Computed values

- a-In–Ga–Zn–O with cation ratio In:Ga:Zn = 3:1:2, O atom (neighbours Zn at 1.98 Å (which has 4 O), Zn at 1.99 Å (5 O), In at 2.12 Å (6 O), In at 2.26 Å (5 O)), no defects, quench #6: HSE06 ΔSCF on r2SCAN geometries (remark: not checked against measurements; a learned potential made the glass) O 1s core-level shift (CLS) from the mean O binding energy in the pristine film 0.00 eV
- one Ta-for-Al substitution 2.3 Å deep in θ-CuAl2(001) with Al termination: rev-vdW-DF2 (remark: this method missed its lab check on pure metals) substitution energy of Ta for Al relative to bulk Ta and bulk Al 0.69 eV, segregation energy ΔE_seg referenced to a like site 4.7 Å beneath the surface (negative values favour this site) 0.22 eV
- Si–H bond scission by HF(aq) in the SiH2(GeH3)–H cluster model of SiGe, 3 additional explicit water molecules, 1 M etchant, associative mechanism: PBE0-D3(BJ)/SMD//B3LYP-D4 (remark: this method missed its lab check; in ωB97M-V/SMD it lies below a neighboring minimum, so is no barrier from that side) ΔG‡(TS1) relative to separated reactants (Si–F formation + 2 H transfers, 25 °C) 69.3 kJ/mol
- isolated Ne⁰–Hf⁰ atom pair, for the lowest-energy unrestricted determinant found: scalar-relativistic LDA (remark: unlike r2SCAN's) number of excess majority-spin electrons at a distance of 0.7 Å 0.00, number of excess majority-spin electrons at a distance of 0.9 Å 2, number of excess majority-spin electrons at a distance of 1 Å 2, number of excess majority-spin electrons at a distance of 1.1 Å 2, number of excess majority-spin electrons at a distance of 1.2 Å 2, number of excess majority-spin electrons at a distance of 1.3 Å 2
- isolated Cd⁰–Xe⁰ atom pair, lowest state identified, atoms colliding head-on, vs. initial relative kinetic energy: scalar-relativistic r2SCAN (remark: not checked against measurements) distance of closest approach at 1 eV 2.688 Å, distance of closest approach at 3 eV 2.306 Å, distance of closest approach at 10 eV 1.911 Å, distance of closest approach at 30 eV 1.582 Å, distance of closest approach at 100 eV 1.258 Å, distance of closest approach at 300 eV 1.000 Å
- HfO2:Gd,Ce (P21/c monoclinic), Gd on 6.25% and Ce on 3.12% of cation sites, compensating vacancies on 1.56% of O sites, fully relaxed, single Hf29Gd2CeO63 SQS: r2SCAN+rVV10 average Z*_Born(Gd) 3.98 e, average Z*_Born(Hf) 5.13 e, average Z*_Born(Ce) 5.38 e, average Z*_Born(O) -2.57 e
- the reaction CH3NCH2* → CH3NCH* + H* on Si-terminated ZrSi2(021) (axes c < a < b): harmonic transition-state theory on optB88-vdW//rev-vdW-DF2 (remark: the same calculation in rev-vdW-DF2 missed its lab check on barriers) lg(k_fwd/s⁻¹) at 200 °C 6.2, lg(k_fwd/s⁻¹) at 300 °C 7.5, lg(k_fwd/s⁻¹) at 400 °C 8.4, log10(k_rev/s⁻¹) at 300 °C, per site at unit coverages 3.0, log10 of the fraction of gas-phase collisions with the surface that lead to reaction at 300 °C 0.0
- the gas-phase reaction MoCp(allyl)(CO)2 → Mo(allyl)(CO)2 + Cp: ωB97M(2)//PBE0-D3(BJ) (remark: not checked against measurements; far from the other functionals; a ground state's spin is unsure) bond-breaking enthalpy at 298 K 517.3 kJ/mol
- diamond cubic Si, Au-F pair (Au(Si)–F(i)), charge 0, spin 1, about Cs symmetry, nucleus: Au with 5 Si at 2.41 to 2.96 Å and 1 F at 2.50 Å, part of the defect, 2.41 Å from the atom with the most spin: DFT-HSE06 (remark: transition-metal guests' couplings missed their lab check; the ground state is unsure; the orbital term is left out, and may be large) ¹⁹⁷Au isotropic hyperfine coupling constant -72.5 MHz, gold-197 anisotropic hf parameter b (A∥ = a + 2b) -8.20 MHz
- Al (No. 225), freestanding 2.96 nm thick membrane with (110) surface orientation, made, 21-layer slab at 300 K, current in the [1-10] direction: DFT-r2SCAN (remark: not checked against measurements) ballistic conductance per unit width 46.8 G₀/nm, specific ballistic conductance G_b/A 1.23 ×10¹⁵ S/m², ballistic conductance per unit area relative to bulk 0.892, relative conductivity σ/σ_bulk (constant-τ approximation, same τ for both) 0.780
- bixbyite In2O3, N-Si pair (N(O)–Si(In)), C1 geometry, q = +3: RPBE at r2SCAN's lattice length of the defect's N-O bond 1.369 Å, interatomic distance d_Si–O from the defect Si, averaged over 2 adjacent O atoms 1.746 Å
- formation of MoCl* and N* from MoNCl* on the Mo/N-terminated β-Mo2N(001) slab: RPBE//rev-vdW-DF2 (remark: this method puts whole depositions too far uphill) energy change of the surface reaction, each species adsorbed on its own 0.43 eV
- o-HfO2 (Pca2₁, polar), (001) film, biaxial in-plane strain of 0%: DFT (LDA) (remark: not checked against measurements) cell length a 5.182 Å, cell length b 4.977 Å, lattice constant c 4.997 Å
- gaseous IrOBr3⁺, doublet, cation of: tribromooxoiridium: ωB97X-D3(BJ) Hirshfeld partial charge on iridium 0.56 e, Hirshfeld partial charge on oxygen -0.06 e, least positive Hirshfeld partial charge among the bromine atoms 0.15 e, most positive Hirshfeld charge on a single Br atom 0.18 e, integrated spin density on the Ir atom (Hirshfeld partitioning) 0.43, integrated spin density on the O atom (Hirshfeld partitioning) 0.34
- SnCl2(OH)⁺ + OH + 2e⁻ channel in electron ionization of gas-phase SnCl2(OH)2: CCSD(T)//ωB97X-D3(BJ) (remark: not checked against measurements) thermodynamic energy threshold E_thr at 0 K 12.23 eV
- h-BN (No. 194), W incorporated on the B sublattice (W(B)): r2SCAN+rVV10 with HSE06 band edges (remark: spin-orbit coupling matters here, and is left out; less sure for a partly filled d or f shell; the host's gap may be too narrow) (0/1+) thermodynamic transition level above the valence band edge 3.06 eV, (0/1+) thermodynamic transition level below the conduction band edge 2.45 eV, (1−/0) thermodynamic transition level above the valence band edge 3.77 eV, (1−/0) thermodynamic transition level below the conduction band edge 1.74 eV